{"formula": "tetragonal Ta₃AuZn₂ intermetallic", "sg": "P4/mmm", "case": "in the Ta₃CuZn₂ lattice", "xc": "r²SCAN", "lowest optical phonon at the zone centre (negative if imaginary) [cm⁻¹]": 80.39}
{"formula": "AgGeSb", "sg": "P63mc", "xc": "r²SCAN", "lowest optical phonon at the zone centre (negative if imaginary) [cm⁻¹]": 29.49}
{"formula": "trigonal magnesium iridium zinc silicide (Mg₃Ir₂ZnSi₂)", "sg": "P3m1", "xc": "PBEsol", "lowest optical phonon at the zone centre (negative if imaginary) [cm⁻¹]": 82.79, "resistivity from phonons at 300 K (in the basal plane) [μΩ cm]": 6.478, "electron-phonon coupling constant λ": 0.233, "electrons' mean free path at 300 K [nm]": 20.86}
{"formula": "trigonal scandium gallium nitride (Sc₂GaN₃)", "sg": "P3m1", "xc": "r²SCAN", "lowest optical phonon at the zone centre (negative if imaginary) [cm⁻¹]": 94.70}
{"formula": "cubic TaCo₂Al intermetallic", "sg": "Fm-3m", "case": "under biaxial strain of -1.5% in the (001) plane", "xc": "SevenNet-0 (machine-learned potential)", "lowest optical phonon at the zone centre (negative if imaginary) [cm⁻¹]": 55.85}
{"formula": "cubic thallium vanadium selenide (Tl₃VSe₄)", "sg": "I-43m", "xc": "PBEsol", "lowest optical phonon at the zone centre (negative if imaginary) [cm⁻¹]": 29.82}
{"formula": "hexagonal scandium aluminum oxide (Sc₂AlO)", "sg": "P6₃/mmc", "xc": "HSE12s", "lowest optical phonon at the zone centre (negative if imaginary) [cm⁻¹]": 99.39}
{"formula": "TaNb4", "sg": "I4/mmm", "xc": "PET-OMAD-S (machine-learned potential)", "lowest optical phonon at the zone centre (negative if imaginary) [cm⁻¹]": 62.64}
{"formula": "rhombohedral FrBe₂BO₃F₂", "sg": "R32", "xc": "BEEF-vdW", "lowest optical phonon at the zone centre (negative if imaginary) [cm⁻¹]": 59.89}
{"formula": "orthorhombic cadmium tin oxide (CdSnO₃)", "sg": "Cmcm", "case": "in the SrSnO₃ lattice", "xc": "HISS", "lowest optical phonon at the zone centre (negative if imaginary) [cm⁻¹]": -36.75}
{"formula": "Be2C3", "sg": "Pnnm", "xc": "MACE-MPA-0+D3(BJ) (machine-learned potential)", "remark": "doubtful: it relaxed to a cell whose proportions differ from the given one's by over 8%", "lowest optical phonon at the zone centre (negative if imaginary) [cm⁻¹]": 202.4}
{"formula": "HfS", "sg": "I41md", "case": "-2% biaxial strain in the (001) plane", "xc": "r²SCAN", "lowest optical phonon at the zone centre (negative if imaginary) [cm⁻¹]": 127.8}
{"formula": "orthorhombic In₄AlP₃Sb₂", "sg": "Imm2", "xc": "PBEsol", "lowest optical phonon at the zone centre (negative if imaginary) [cm⁻¹]": 30.90}
{"formula": "rhombohedral nickel selenide (NiSe)", "sg": "R-3m", "xc": "LDA", "lowest optical phonon at the zone centre (negative if imaginary) [cm⁻¹]": 112.2}
{"formula": "tetragonal Zr₂CuZn intermetallic", "sg": "P4/mmm", "case": "in the Zr₂AuZn lattice", "xc": "r²SCAN", "lowest optical phonon at the zone centre (negative if imaginary) [cm⁻¹]": 88.54}
{"formula": "tetragonal Cd₅S₂Te₃", "sg": "I-4m2", "xc": "PBEsol", "lowest optical phonon at the zone centre (negative if imaginary) [cm⁻¹]": 28.73}
{"formula": "tetragonal MgBeGeSiAs₄", "sg": "I-4", "case": "in the MnBeGeSiAs₄ lattice", "xc": "SevenNet-0 (machine-learned potential)", "lowest optical phonon at the zone centre (negative if imaginary) [cm⁻¹]": 60.60}
{"formula": "tetragonal YAg₂Ga₂ intermetallic", "sg": "I4/mmm", "xc": "PBEsol", "lowest optical phonon at the zone centre (negative if imaginary) [cm⁻¹]": 70.88}
{"formula": "rhombohedral Lu₂CCl₂", "sg": "R-3m", "case": "under 4.5 GPa", "xc": "optB88-vdW", "lowest optical phonon at the zone centre (negative if imaginary) [cm⁻¹]": 111.4}
{"formula": "Sr2HfTe4", "sg": "Pbam", "xc": "r²SCAN", "lowest optical phonon at the zone centre (negative if imaginary) [cm⁻¹]": 15.43, "mean lattice thermal conductivity at 300 K [W/(m K)]": 1.102, "mean lattice thermal conductivity at 300 K with a single isotope of each element [W/(m K)]": 1.106}
{"formula": "monoclinic Sr₅CaAg₄Zn₂ intermetallic", "sg": "C2/m", "case": "under 2 GPa", "xc": "r²SCAN", "lowest optical phonon at the zone centre (negative if imaginary) [cm⁻¹]": 34.26}
{"formula": "monoclinic barium strontium calcium telluride (BaSr₂CaTe₄)", "sg": "P2/m", "case": "under biaxial strain of +0.5% in the (100) plane", "xc": "r²SCAN", "lowest optical phonon at the zone centre (negative if imaginary) [cm⁻¹]": 48.39, "mean electronic relative permittivity": 5.468, "long-wavelength refractive index (mean over directions)": 2.338}
{"formula": "Ba2SCl2", "sg": "P-3m1", "xc": "rVV10", "lowest optical phonon at the zone centre (negative if imaginary) [cm⁻¹]": 64.04}
{"formula": "Mg3Pd2In", "sg": "P4/mmm", "xc": "PBEsol", "lowest optical phonon at the zone centre (negative if imaginary) [cm⁻¹]": 63.42, "resistivity from phonons at 300 K (in the basal plane) [μΩ cm]": 6.137, "resistivity from phonons at 300 K (along c) [μΩ cm]": 6.318, "electron-phonon coupling constant λ": 0.253, "electrons' mean free path at 300 K [nm]": 20.55}
{"formula": "tetragonal ScHf₂Rh₃ intermetallic", "sg": "P4/mmm", "xc": "HISS", "lowest optical phonon at the zone centre (negative if imaginary) [cm⁻¹]": 61.51}
{"formula": "cubic VCu₃ intermetallic", "sg": "Pm-3m", "case": "in the VIr₃ lattice", "xc": "r²SCAN", "lowest optical phonon at the zone centre (negative if imaginary) [cm⁻¹]": 131.8}
{"formula": "orthorhombic NiFe intermetallic", "sg": "Cmmm", "xc": "PBEsol", "lowest optical phonon at the zone centre (negative if imaginary) [cm⁻¹]": 171.6}
{"formula": "cubic niobium chromium carbide (Nb₃CrC₄)", "sg": "Pm-3m", "case": "under biaxial strain of -1% in the (001) plane", "xc": "PET-OMat-S (machine-learned potential)", "lowest optical phonon at the zone centre (negative if imaginary) [cm⁻¹]": 67.77}
{"formula": "Mg3Se2Te", "sg": "I-4m2", "xc": "PBEsol", "lowest optical phonon at the zone centre (negative if imaginary) [cm⁻¹]": 53.02, "mean electronic relative permittivity": 5.093, "lattice thermal conductivity across the c axis at 300 K [W/(m K)]": 9.339, "long-wavelength refractive index (mean over directions)": 2.257, "birefringence (extraordinary less ordinary index)": 0.004}
{"formula": "rhombohedral In₄As₃Sb", "sg": "R3m", "case": "under biaxial strain of -0.5% in the (0001) plane", "xc": "N12", "lowest optical phonon at the zone centre (negative if imaginary) [cm⁻¹]": 31.96}
{"formula": "ZrTi2Se6", "sg": "P-3m1", "case": "-3.6% uniaxial strain along [1-100]", "xc": "LDA", "lowest optical phonon at the zone centre (negative if imaginary) [cm⁻¹]": 27.81}
{"formula": "rhombohedral lanthanum palladium antimonide (LaPd₂Sb)", "sg": "R-3m", "xc": "HSE06", "lowest optical phonon at the zone centre (negative if imaginary) [cm⁻¹]": 32.33}